Simulation summary

thorium diboride(11-21) in P6/mmm, #191 was studied in r2SCAN, where its work function equals 2.35 eV.